Computed values

Task: estimate the PET-OMat-S (machine-learned potential) result for TlAgS in P4/nmm.
Answer: average volume per atom 24.6 Å^3/atom